DFT results

[r²SCAN+SOC] tetragonal RbCuC2 in P4_2/mmc, conduction electrons: max. power factor/τ (T = 300 K) = 13 ×10¹⁰ W/(m K² s), max. power factor/τ (T = 600 K) = 32 ×10¹⁰ W/(m K² s), max. power factor/τ (T = 900 K) = 53 ×10¹⁰ W/(m K² s)